{"formula": "PbCu2O2", "sg": "C2/c", "xc": "r2SCAN meta-GGA", "average Bader charge of Pb [e]": 1.25, "average Bader charge of Cu [e]": 0.56, "average Bader charge of O [e]": -1.19}
{"formula": "NaAsTeO5", "sg": "P-1, no. 2", "xc": "r2SCAN meta-GGA", "effective mass of electrons [m₀]": 1.10}
{"formula": "CuAgZnAl", "sg": "P4mm", "xc": "r2SCAN meta-GGA", "shortest Cu–Al bond length [Å]": 2.54, "shortest Cu–Zn bond length [Å]": 2.54, "shortest Ag–Zn bond length [Å]": 2.75}
{"formula": "TiV2B", "sg": "Cmcm, no. 63", "xc": "r2SCAN meta-GGA", "Im ε_inter at ħω = 0.5 eV": 68, "Im ε_inter at ħω = 0.75 eV": 53, "Im ε_inter at ħω = 1 eV": 39, "Im ε_inter at ħω = 1.25 eV": 41, "Im ε_inter at ħω = 1.5 eV": 32, "Im ε_inter at ħω = 2 eV": 26}